First-principles data

According to DFT (PBE), V2Pb2O7 [Fd-3m] (cell parameters taken from Pb2Nb2O7) has a nearest-neighbor distance averaged over all atoms of 2.092 Å and an average of the 6 shortest interatomic distances from the V site of 1.999 Å.

At the DFT (PBEsol) level, ZrSi2N4 [Pm] (cell parameters taken from GeSi2N4) shows a nearest-neighbor distance averaged over all atoms of 1.777 Å and an average of the 4 shortest interatomic distances from the Zr site of 2.032 Å.

According to DFT (PBEsol), CuMgSrAs2 [P3m1] (cell parameters taken from SrMgCuSb2) has a nearest-neighbor distance averaged over all atoms of 2.802 Å and an average of the 4 shortest interatomic distances from the As site of 2.690 Å.

According to PBE+D3(BJ), ZrS2 [P-3m1] (on the lattice of TiS2) has a nearest-neighbor distance averaged over all atoms of 2.495 Å and an average of the 6 shortest interatomic distances from the Zr site of 2.495 Å.

According to r2SCAN meta-GGA, Pb6S5Se [C2/m] (+3% biaxial strain in the (001) plane, other dimensions held) has a nearest-neighbor distance averaged over all atoms of 3.029 Å, a shortest Pb nearest-neighbour distance of 3.006 Å and a longest Pb bond length in the first coordination shell of 3.168 Å.

At the DFT-LDA level, an atomically thin sheet of MoS2 shows a nearest-neighbor distance averaged over all atoms of 2.375 Å, an out-of-plane distance between the outermost atoms of 3.103 Å, a unit cell dimension a of 3.116 Å and an average of the 3 shortest interatomic distances from the S site of 2.375 Å.

At the PBE+D3(BJ) level, 1T-TaSe2 [P-3m1] (cell parameters taken from HfSe2) shows a nearest-neighbor distance averaged over all atoms of 2.649 Å and an average of the 6 shortest interatomic distances from the Ta site of 2.649 Å.

According to r²SCAN+D3(BJ), NbSTe [P-6m2] ([1-100], [0001] shear strain component = +2.4%) has a nearest-neighbor distance averaged over all atoms of 2.637 Å, a shortest Nb nearest-neighbour distance of 2.500 Å and a longest Nb bond length in the first coordination shell of 2.777 Å.

According to r2SCAN meta-GGA, an atomically thin sheet of MgSnO2 (biaxially strained in plane by +1%) has a nearest-neighbor distance averaged over all atoms of 1.997 Å, an out-of-plane distance between the outermost atoms of 6.716 Å, a shortest O nearest-neighbour distance of 1.931 Å and a longest O bond length in the first coordination shell of 2.846 Å.

At the DFT (PBEsol) level, NiAs-type MoN (+1% strain along the [0001] axis, no transverse cell relaxation) shows a nearest-neighbor distance averaged over all atoms of 2.164 Å, a shortest N nearest-neighbour distance of 2.164 Å and a longest N bond length in the first coordination shell of 2.164 Å.

At the DFT-LDA level, an atomically thin sheet of MoTe2 (uniaxially strained in-plane by +4.5%, normal to a shortest lattice vector, remaining dimensions unchanged) shows a nearest-neighbor distance averaged over all atoms of 2.694 Å, an out-of-plane distance between the outermost atoms of 3.529 Å, a shortest Mo nearest-neighbour distance of 2.694 Å and a longest Mo bond length in the first coordination shell of 2.721 Å.

At the DFT (PBEsol) level, Pb2Mo [P6422] (-2.25% strain along the [1-100] axis, no transverse cell relaxation) shows a nearest-neighbor distance averaged over all atoms of 2.944 Å, a shortest Pb nearest-neighbour distance of 2.941 Å and a longest Pb bond length in the first coordination shell of 3.764 Å.

According to DFT (PBEsol), Gd2O3 [P-3m1] (cell parameters taken from Y2O3) has a nearest-neighbor distance averaged over all atoms of 2.263 Å and an average of the 7 shortest interatomic distances from the Gd site of 2.356 Å.

At the DFT (PBEsol) level, VNbTi2N4 [C2/m] (+3.6% biaxial (001) strain at constant perpendicular cell length) shows a nearest-neighbor distance averaged over all atoms of 2.080 Å, a shortest Ti nearest-neighbour distance of 2.033 Å and a longest Ti bond length in the first coordination shell of 2.223 Å.

According to rev-vdW-DF2, an atomically thin sheet of ordered GeS0.5Se0.5 has a nearest-neighbor distance averaged over all atoms of 2.482 Å, an out-of-plane distance between the outermost atoms of 7.813 Å, a unit cell dimension a of 3.801 Å, a lattice parameter b of 4.347 Å and an average of the 3 shortest interatomic distances from the Ge site of 2.533 Å.

According to DFT (PBEsol), ScGaYN3 [Cm] (cell parameters taken from YGaAlN3) has a nearest-neighbor distance averaged over all atoms of 1.966 Å and an average of the 4 shortest interatomic distances from the Sc site of 2.000 Å.

At the DFT (PBEsol) level, antiperovskite TlTi3C (cell parameters taken from Ti3AlC) shows a nearest-neighbor distance averaged over all atoms of 2.242 Å and an average of the 12 shortest interatomic distances from the Tl site of 2.928 Å.

According to PBE+D3(BJ), CaCl2 [R-3m] (cell parameters taken from CdCl2) has a nearest-neighbor distance averaged over all atoms of 2.686 Å and an average of the 6 shortest interatomic distances from the Ca site of 2.686 Å.

According to DFT (PBE), SiO2 [Pna21] (+0.75% shear strain between [100] and [010]) has a nearest-neighbor distance averaged over all atoms of 1.626 Å, a shortest Si nearest-neighbour distance of 1.626 Å and a longest Si bond length in the first coordination shell of 1.627 Å.

At the DFT (PBEsol) level, ordered Ge0.5Si5.5C [R3m] (+2.4% biaxial (0001) strain at constant perpendicular cell length) shows a nearest-neighbor distance averaged over all atoms of 2.191 Å, a shortest Ge nearest-neighbour distance of 2.333 Å and a longest Ge bond length in the first coordination shell of 2.398 Å.

According to DFT-LDA, a sheet of WMoS4 has a nearest-neighbor distance averaged over all atoms of 2.385 Å, an out-of-plane distance between the outermost atoms of 3.119 Å, a unit cell dimension a of 3.127 Å, a lattice parameter b of 5.417 Å and an average of the 3 shortest interatomic distances from the S site of 2.386 Å.

At the DFT (PBEsol) level, ordered Sc3Mg0.5Cd0.5C [Fm-3m] (+3% biaxial (001) strain at constant perpendicular cell length) shows a nearest-neighbor distance averaged over all atoms of 2.495 Å, a shortest C nearest-neighbour distance of 2.270 Å and a longest C bond length in the first coordination shell of 2.338 Å.

At the PBE+D3(BJ) level, SnZrS2Se2 [P-3m1] (cell parameters taken from ZrTiS2Se2) shows a nearest-neighbor distance averaged over all atoms of 2.592 Å and an average of the 6 shortest interatomic distances from the Sn site of 2.648 Å.

At the DFT (PBE) level, orthorhombic TaLaO4 (+3% biaxial (001) strain at constant perpendicular cell length) shows a nearest-neighbor distance averaged over all atoms of 2.060 Å, a shortest O nearest-neighbour distance of 1.920 Å and a longest O bond length in the first coordination shell of 2.093 Å.